{"compound": "HfTi2TaSi4", "space_group": "Pmmm", "method": "MACE-MPA-0 (machine-learned potential)", "lowest zone-center optical phonon frequency (negative if imaginary) [cm⁻¹]": -81.97}
{"compound": "B2 CoFe", "space_group": "Pm-3m", "system": "-2.4% (001) biaxial strain", "method": "PET-OMat-S (machine-learned potential)", "lowest zone-center optical phonon frequency (negative if imaginary) [cm⁻¹]": 241.5}